Computed values

Task: estimate the RPBE result for Si2 Ti1 (Fddd) (C54 structure, axes b < a < c, in hydrostatic tension) (remark: past the first instability in r2SCAN).
Answer: negative pressure −P at an average linear strain of 14% 19.8 GPa, negative pressure −P at an average linear strain of 16% 19.5 GPa and negative pressure −P at an average linear strain of 18% 18.8 GPa